First-principles data

We ran harmonic transition-state theory on RPBE//rev-vdW-DF2 on CH$_{3}$OH* → CH$_{3}$O* + H* on Rh(111) already carrying 3.0 × 10¹⁴ PF$_{3}$/cm² (lateral cell area: 1.01 nm²) (remark: any barrier to entering the layer is left out) and found that its log10 of the reaction probability per collision from the gas (300 °C, if the layer doesn't block it) is -10.3.
When the reaction Ir(C2H4)2(acac)* → Ir(C2H4)(acac)* + C2H4* on Ir(211) precovered with 7.7 NH per nm² (1.82 nm² cell, acac: acetylacetonate) is calculated with harmonic transition-state theory on optB88-vdW//rev-vdW-DF2 (remark: the same calculation in rev-vdW-DF2 missed its lab check on clean surfaces' barriers; the barrier may be far too high, as the path may not begin at the reactant's lowest pose; any barrier to entering the layer is left out; may be too fast, as any rise to the separated fragments isn't counted), the log10 of the reaction probability per collision from the gas (300 °C, if the layer doesn't block it) is 0.0.
We ran harmonic transition-state theory on RPBE//rev-vdW-DF2 on the reaction chd* → cyclo[CH2CHCHCHCHCH]* + H* on Ru(0001) precovered with 1.3 dmbd per nm² (1.59 nm² cell, chd: 1,3-cyclohexadiene, dmbd: 2,3-dimethylbutadiene) (remark: any barrier to entering the layer is left out; may be too fast, as any rise to the separated fragments isn't counted) and found that its log10 of the reaction probability per collision from the gas (300 °C, if the layer doesn't block it) is -2.5.
We ran harmonic transition-state theory on optB88-vdW//rev-vdW-DF2 on the reaction SiH3CH3* → CH3* + SiH3* on Si-terminated MnP-type RhSi(011) (axes b < a < c) precovered with 8.8 CH3 per nm² (lateral cell area: 1.58 nm²) (remark: the same calculation in rev-vdW-DF2 missed its lab check on clean surfaces' barriers; the layer has a lower arrangement that the search missed; counts from the reactant's rearranged layer; the top may be too high, as its layer is in a higher form than the reactant's; the search may have missed a lower arrangement of the layer; only an estimate, as no saddle converged) and found that its log10 of the reaction probability per collision from the gas (300 °C, if the layer doesn't block it) is -31.4.
When the reaction WOF4* → WOF3* + F* on Si-terminated tetragonal WSi2(112) precovered with 3.2 N(CH3)2 per nm² (1.24 nm² cell) is calculated with harmonic transition-state theory on optB88-vdW//rev-vdW-DF2 (remark: the same calculation in rev-vdW-DF2 missed its lab check on clean surfaces' barriers; any barrier to entering the layer is left out; DFT didn't follow the whole path; may be too fast, as any rise to the separated fragments isn't counted), the log10 of the reaction probability per collision from the gas (300 °C, if the layer doesn't block it) is -0.5.
When the reaction MoI4* → MoI3* + I* on Si-terminated Mo3Si(110) precovered with 7.4 CH3 per nm² (1.35 nm² cell) is calculated with harmonic transition-state theory on RPBE//rev-vdW-DF2 (remark: the layer has a lower arrangement that the search missed; the layer rearranges into a higher form than its reference, and a lower one may exist; any barrier to entering the layer is left out; only an estimate, as no saddle converged; may be too fast, as any rise to the separated fragments isn't counted), the log10 of the reaction probability per collision from the gas (300 °C, if the layer doesn't block it) is -23.7.
We ran harmonic transition-state theory on rev-vdW-DF2 on the reaction HI* → H* + I* on Si-terminated tetragonal MoSi2(112) precovered with 6.5 I per nm² (1.24 nm² cell) (remark: this method missed its lab check on clean surfaces' barriers; the layer has a lower arrangement that the search missed; the surface itself rearranges) and found that its log10 of the reaction probability per collision from the gas (300 °C, if the layer doesn't block it) is -2.2.
When the reaction Ni(tmeda)Cl2* → Ni(tmeda)Cl* + Cl* on Al/Ni-terminated NiAl(110) precovered with 7.3 CH3 per nm² (1.64 nm² cell, tmeda: tetramethylethylenediamine) is calculated with harmonic transition-state theory on rev-vdW-DF2 (remark: this method missed its lab check on clean surfaces' barriers; any barrier to entering the layer is left out; only an estimate, as no saddle converged; may be too fast, as any rise to the separated fragments isn't counted), the log10 of the reaction probability per collision from the gas (300 °C, if the layer doesn't block it) is -0.4.
We ran harmonic transition-state theory on rev-vdW-DF2 on the reaction SiH$_{3}$Cl* → SiH$_{2}$Cl* + H* on Si-terminated TaSi$_{2}$(10$\bar{1}$2) precovered with 7.9 CH$_{3}$ per nm² (lateral cell area: 1.53 nm²) (remark: this method missed its lab check on clean surfaces' barriers; the layer has a lower arrangement that the search missed; the surface itself rearranges; any barrier to entering the layer is left out) and found that its log10 of the reaction probability per collision from the gas (300 °C, if the layer doesn't block it) is -1.4.
When MoO$_{2}$Cl$_{2}$* → MoO$_{2}$Cl* + Cl* on Mo(321) already carrying 7.2 × 10¹⁴ CH$_{3}$/cm² (lateral cell area: 1.11 nm²) is calculated with harmonic transition-state theory on rev-vdW-DF2 (remark: this method missed its lab check on clean surfaces' barriers; the barrier may be too high, as the path starts above the reactants' lowest state; the layer rearranges into a higher form than its reference, and a lower one may exist; the search may have missed a lower arrangement of the layer; no saddle was found on the path; may be too fast, as any rise to the separated fragments isn't counted), the log10 of the reaction probability per collision from the gas (300 °C, if the layer doesn't block it) is 0.0.
We ran harmonic transition-state theory on optB88-vdW//rev-vdW-DF2 on loss of CO from adsorbed Co(CO)$_{3}$(NO), giving Co(CO)$_{2}$(NO)* and CO*, on Si-terminated CoSi$_{2}$(111) already carrying 5.4 CH$_{3}$ per nm² (lateral cell area: 1.12 nm²) (remark: the same calculation in rev-vdW-DF2 missed its lab check on clean surfaces' barriers; the surface itself rearranges; any barrier to entering the layer is left out; may be too fast, as any rise to the separated fragments isn't counted) and found that its log10 of the reaction probability per collision from the gas (300 °C, if the layer doesn't block it) is -2.2.
We ran harmonic transition-state theory on RPBE//rev-vdW-DF2 on the reaction Al(CH3)2Cl* → Al(CH3)Cl* + CH3* on Al/Sc-terminated Al3Sc(111) precovered with 2.5 (MeCp) per nm² (lateral cell area: 2.03 nm²) (remark: the surface itself rearranges; the layer rearranges into a higher form than its reference, and a lower one may exist; may include a further rebuilding of the surface; any barrier to entering the layer is left out; may be too fast, as any rise to the separated fragments isn't counted) and found that its log10 of the reaction probability per collision from the gas (300 °C, if the layer doesn't block it) is -18.1.